Calculated properties

According to RPBE//rev-vdW-DF2, γ-titanium monohydride in P42/mmc (remark: not checked against measurements) has a harmonic enthalpy of formation at 298 K (from solid Ti and H2 gas at 1 bar) of -0.270 eV/atom.
At the scalar-relativistic CCSD(T) level, a pair of neutral Al and W atoms in vacuum (lowest state found, head-on (180° c.m. scattering), c.m. energies) (remark: not checked against measurements; lacks spin-orbit coupling, which matters here) shows a distance of closest approach (at 1 eV) of 1.942 Å, a distance of closest approach (at 3 eV) of 1.809 Å, a distance of closest approach (at 10 eV) of 1.573 Å, a distance of closest approach (at 30 eV) of 1.311 Å and a distance of closest approach (at 100 eV) of 1.034 Å.
According to LAK on r2SCAN geometries, an O atom (bonded to 1 In and 2 Ga at 1.81 to 2.10 Å) in a-InGaZnO (In:Ga:Zn = 4:2:3) (quenched structure 6, no defects) (remark: such values missed their lab check; a learned potential made the glass) has a quadrupole coupling C_Q of ¹⁷O of 4.74 MHz.
According to r2SCAN+rVV10, SiCl4 adsorbed on hydroxylated rutile SnO2(110), with 4.7 terminal OH and 4.7 bridging OH per nm² (coverage 0.78 per nm², intact) (remark: not checked against measurements; depends on the slab's thickness) has an adsorption energy (negative if bound) of -0.46 eV.
At the r2SCAN+rVV10//rev-vdW-DF2 level, CH2CHCHCO* → CH2CHCH* + CO* on Ir(211) (remark: not checked against measurements) shows a reaction energy (each species adsorbed separately) of -1.29 eV.
According to r2SCAN-D4//ωB97X-D3(BJ), the gas-phase dissociation GaMe2(NHMe) → GaMe(NHMe) + CH3 (remark: not checked against measurements) has a bond dissociation energy at 0 K of 3.02 eV.
According to r2SCAN+rVV10, N-substituted m-phase Hf0.5Zr0.5O2 (P21/c) with an anion-site N fraction of 3.12% and a compensating O-vacancy fraction of 1.56% (in-plane cell vectors of the polar phase's (001) plane scaled by +2% biaxial strain, own orientation of lowest energy, one special quasi-random Hf16Zr16O61N2 cell) (remark: not checked against measurements) has a mean static permittivity (at fixed strain) of 18.4, a static permittivity normal to the film (at fixed strain, with its long axis in the film's plane and its twofold axis in the film's plane) of 20.3, a mean optical permittivity of 4.79, a lowest principal static permittivity (at fixed strain) of 15.8, a middle principal static permittivity (at fixed strain) of 18.9 and a highest principal static permittivity (at fixed strain) of 20.4.
At the CCSD(T)//ωB97X-D3(BJ) level, the reaction RhH(CO)3(g) + e⁻ → Rh(CO)3⁺(g) + H⁻(g) + e⁻ (remark: not checked against measurements) shows a thermochemical threshold energy at 0 K of 9.76 eV.
At the DD-PBE0 level, interstitial H in amorphous Ga-Zn oxide (Ga:Zn = 1:5) (remark: a learned potential made the glass; leaves out levels buried in the valence band) shows a standard deviation over sites of the filled Kohn-Sham level of H (charge -1) of 0.22 eV.
At the ωB97M(2)//PBE0-D3(BJ) level, the gas-phase reaction [Sc(OMe)3]2 → 2 Sc(OMe)3 (remark: not checked against measurements) shows a dissociation enthalpy at 298 K of 264.5 kJ/mol.
At the ωB97M-V/C-PCM//B3LYP-D4 with no outer waters and a literature proton hydration energy level, [Y(OH)3(H2O)4] = [Y(OH)4(H2O)2]⁻ + H2O + H⁺ in water (remark: the same calculation in ωB97M-V/SMD missed its lab check) shows a pKa at 25 °C of 10.4.
According to rev-vdW-DF2 on r2SCAN+rVV10 geometries, one H2O molecule in Si30C10O55H30 supercell representing OSG (SiCOH) with 1 terminal methyl per 3 Si (energetically preferred site in one glass model, centered 2.73 Å from the nearest atom of the unperturbed network, closest approach H–O at 2.15 Å) (remark: not checked against measurements; the glass is a bond-switching model) has a solution energy (from the free gas, negative if bound) of -0.50 eV.
According to a collision-limit estimate on PBE0-D3(BJ) with Lindemann falloff, the gas-phase reaction AlH2(Me-amd) → AlH(Me-amd) + H (Me-amd: N,N'-dimethylacetamidinate) (remark: not checked against measurements) has a log10 of an upper bound on the rate constant in s⁻¹ (300 °C, in 100 Pa of N2) of -14.5.
At the r2SCAN+rVV10 level, GeH4 adsorbed on amorphous Al2O3 with 7.2 F per nm² (coverage 0.90 per nm², intact) (remark: one small patch, and a learned potential made the glass; the surface is metastable, as it has a lower form) shows a net Bader charge on the adsorbate of 0.04 e and a vacuum level shift on adsorption of -0.54 eV.
According to r2SCAN + a Boltzmann size-effect model, trigonal Al3Cu2 in P-3m1 (monocrystalline with (0001) top facet, current flow in the plane of that facet and normal to [11-20], zero surface specularity) (remark: not checked against measurements; its bulk resistivity comes from a calculation that missed its lab check) has a square-wire resistivity at 295 K (5 nm wide) of 34.6 μΩ cm, a square-wire resistivity at 295 K (10 nm wide) of 20.3 μΩ cm and a square-wire resistivity at 295 K (20 nm wide) of 13.0 μΩ cm.
At the r2SCAN ΔSCF on r2SCAN+rVV10 geometries level, a Nb atom (bonded to H and 5 Cl) of intact adsorbed NbCl5 on Si(100)-(2×1):H with H–Si–Si–H dimers (coverage = 0.85/nm2) (remark: not checked against measurements; less sure, as electrons probably drifted into a level that the hole pulls down; less sure for a transition metal in a compound) shows a core-level Nb 3d5/2 binding-energy shift (relative to Nb bonded to 5 Cl in gaseous NbCl5) of -2.34 eV and a final-state (screening) part of the Nb 3d5/2 shift (relative to Nb bonded to 5 Cl in gaseous NbCl5) of -1.84 eV.
According to r2SCAN with HSE06 band edges, vanadium (V, which isn't a vacancy) on Si's site in α-Si3N4 in P31c (on the 6c site with 4 N neighbours at a mean 1.74 Å) (remark: this method missed its lab check) has a highest stable charge of 1 e.
At the B2GP-PLYP-D3(BJ)//ωB97X-D3(BJ) level, gaseous GaMe(OSiMe3) (name: methyl(trimethylsiloxo)gallium) (remark: not checked against measurements) shows a vertical ionization energy of 7.45 eV, an adiabatic ionization energy of 6.25 eV, a vertical electron affinity of 1.06 eV, an adiabatic electron affinity of 1.54 eV and an anion vertical detachment energy of 1.90 eV.
At the harmonic transition-state theory on r2SCAN+rVV10//rev-vdW-DF2 level, AlCl_ads → Al_ads + Cl_ads on the (111) surface of molybdenum (remark: the same calculation in rev-vdW-DF2 missed its lab check on barriers) shows a log10 of the forward rate constant in s⁻¹ (200 °C) of 10.9, a log10 of the forward rate constant in s⁻¹ (300 °C) of 11.2, a log10 of the forward rate constant in s⁻¹ (400 °C) of 11.4, a log10 of the backward rate constant in s⁻¹ (300 °C, per site at unit coverages) of 6.9 and a log10 of the reaction probability per collision from the gas (300 °C) of 0.0.
According to optB88-vdW//r2SCAN+rVV10, dichlorobis(cyclopentadienyl)hafnium adsorbed on a full inhibitor layer of (dimethylamino)trimethylsilane (bound by SiMe3(NMe2) → SiC5H14N* + ½ H2; 1.9 per nm²), less one molecule per cell, on bare ruthenium(0001) (cell footprint 1.57 nm²) (remark: not checked against measurements) has a molecular adsorption energy (negative if bound) of -1.51 eV.
According to B2GP-PLYP-D3(BJ)//ωB97X-D3(BJ), the gas-phase dissociative ionization e⁻ + WO2Me2 → WO2Me + CH3⁺ + 2 e⁻ (remark: not checked against measurements) has a thermochemical threshold energy at 0 K of 13.34 eV.
According to r2SCAN+rVV10, initially bare bixbyite Y2O3(111), after replacing 6.2 O per nm² by 2 Cl each (1.94 nm² cell) (remark: a rebuilt layer, which a real surface needn't reach) has a number of broken back bonds in the cell of 5.
According to scalar-relativistic Hartree-Fock, a pair of neutral Ar and Cs atoms in vacuum (lowest state found, referenced to the free atoms) (remark: not checked against measurements) has an interaction energy (0.6 Å apart) of 1017.5 eV, an interaction energy (0.7 Å apart) of 622.2 eV, an interaction energy (0.8 Å apart) of 409.3 eV, an interaction energy (0.9 Å apart) of 281.4 eV, an interaction energy (1 Å apart) of 198.9 eV and an interaction energy (1.1 Å apart) of 141.1 eV.
According to TASK on r2SCAN+rVV10 geometries, a shorted capacitor of polar (Pca21) Hf0.5Zr0.5O2 (001) between W(110) electrodes (8 cation planes thick, ordered alloy, bcc W strained to fit the film, abrupt single-domain model, polarization counted from cubic fluorite, with 1/2 O removed and 1/2 F added for each outermost cation at its top interface, polarized toward the top interface) (remark: not checked against measurements) has a shift of the top interface's electron barrier from the stoichiometric interface's of -0.13 eV.
At the r2SCAN level, an additional lanthanum atom in the amorphous Ru50Ta50 matrix (seeded in the largest open-volume sites and relaxed, site-averaged) (remark: not checked against measurements; a learned potential made the glass) shows a solution energy (against bulk La) of 1.83 eV.
According to r2SCAN-D4/SMD//B3LYP-D4, OH⁻-mediated Si–N bond breaking in the Si(NH2)3-NHSiH3 cluster model of silicon nitride in water (extra explicit waters: 3, etchant: 1 M, mechanism: associative) (remark: this method missed its lab check; the change with temperature is unreliable; ωB97M-V's Si-N barriers are far below those from measured etch rates) has a log10 of the Eyring rate per bond in s⁻¹ (80 °C, 1 mol/L of etchant) of 2.3.
At the PBE0-D3(BJ) on r2SCAN+rVV10 geometries level, the reaction B-N + NH3 → B-NH2 + H-N of one molecule with one B-N bond in amorphous Si28B24N54C8H10 cell representing SiBCN with 8 at.% H (at one 1.46 Å bond selected for its low-energy transition state, attacked B coordinated to 1 N and 2 C, leaving N to 1 B and 2 Si at 98° and 130° to that bond) (remark: barely checked against measurements; the glass is a bond-switching model; this glass's gap and easiest reactions may be those of defects; probably about 0.2 eV too low, to judge by coupled cluster on molecules; the attacked bond doesn't fully break) shows a transition-state energy (relative to the free gas and the empty glass) of -0.20 eV and an activation barrier (from the molecule's lowest state beside the bond) of 1.29 eV.
According to PBE0-D3(BJ)/SMD//B3LYP-D4, H3PO4 attack with Si–N bond breaking at the Si(OH)2-NH site of a Si(OH)2NH(SiH2NH)3 ring cluster representing silicon nitride in aqueous medium (extra explicit waters: 3, etchant: 1 M, mechanism: associative) (remark: this method missed its lab check; ωB97M-V's Si-N barriers are far below those from measured etch rates) has a Gibbs energy barrier at 25 °C (largest rise from the reactants or any minimum reached first) of 38.0 kJ/mol and a log10 of the Eyring rate per bond in s⁻¹ (25 °C, 1 mol/L of etchant) of 6.1.
At the PBEsol + Boltzmann transport level, orthorhombic CuMg2 in Fddd (axes labelled so that c > b > a) (remark: the same calculation in r2SCAN missed its lab check) shows a phonon-limited resistivity at 373 K (along a) of 6.34 μΩ cm, a phonon-limited resistivity at 373 K (along b) of 7.78 μΩ cm, a phonon-limited resistivity at 373 K (along c) of 8.75 μΩ cm and a phonon-limited resistivity at 373 K (averaged over directions) of 7.49 μΩ cm.
At the rev-vdW-DF2 level, the reaction Rh(CH3C(O)CHC(CH2)O)(acac)2* → Rh(acac)2* + CH3C(O)CHC(CH2)O* on Rh(211) (acac: acetylacetonate) (remark: this method missed its lab check) shows an activation barrier from the adsorbed reactant of 0.84 eV.
According to HSE06 on r2SCAN geometries, an H atom (of a hydroxyl; nearest O at 0.991 and 1.78 Å; its O has Ga at 2.05 Å (which has 5 O), In at 2.28 Å (5 O), In at 2.34 Å (6 O)) at interstitial H (charge +1; as a hydroxyl; nearest metals Ga at 2.4 Å, Zn at 2.6 Å, In at 2.6 Å, Ga at 2.7 Å and Zn at 2.9 Å) in a-InGaZnO (In:Ga:Zn = 1:3:2) (remark: such values missed their lab check, which had only other elements; a learned potential made the glass) has a quadrupole coupling C_Q of ²H of 0.218 MHz and a field-gradient asymmetry η of 0.10.
At the r2SCAN+rVV10 level, a surface O atom (bonded to H and Si; accepting an H bond from O, donating an H bond to O; 3.8 Å below the surface's top heavy atom) of amorphous SiO2 with 2.1 OSiMe3 and 2.1 OH per nm² (remark: one small patch, and a learned potential made the glass; the surface is metastable, as it has a lower form) shows a bond length O-H of 0.97 Å, a bond length O-Si of 1.62 Å, a hydrogen-bond length from H to its acceptor (donated to O) of 2.24 Å and a hydrogen-bond length from H to its acceptor (accepted from O) of 2.28 Å.